According to rev-vdW-DF2, C adatom on Ru(0001) already carrying 3.9 N atoms/nm² (lateral cell area: 1.02 nm²) (remark: the layer rearranges into a higher form than its reference, and a lower one may exist; the search may have missed a lower arrangement of the layer) has a shortest bond from adsorbate C to surface Ru of 1.92 Å.
At the ωB97M-V//ωB97X-D3(BJ) level, the gas-phase dissociative electron attachment e⁻ + Sn(dmamp) → Sn⁻ + dmamp (dmamp: 1-dimethylamino-2-methyl-2-propoxo) (remark: not checked against measurements) shows a thermochemical threshold energy at 0 K of 2.61 eV.
At the r2SCAN+rVV10 level, a zero-bias MIM junction of FE Hf₀.₅Zr₀.₅O₂(001) (Pca2_1) with Rh(111) on both sides (film thickness 8 cation planes, ordered cation arrangement, misfit strain taken up by fcc Rh, sharp interfaces, no domain walls, P measured from cubic fluorite and directed away from the interface at plane 1) (remark: not checked against measurements; the electrode is strained by up to 5.4%) shows a mean cation Bader charge in cation plane 7 of 2.67 e and a mean cation Bader charge in cation plane 8 of 2.45 e.
According to HSE06, a Ga vacancy with added 2 H near the interface of amorphous HfO2 on amorphous InGa3Zn2O8 (3.0 Å into the amorphous InGa3Zn2O8 from interface 1) (remark: one site in one model; the passivant doesn't stay bonded at the defect) has a net spin moment (charge state +1) of 0.00 μB.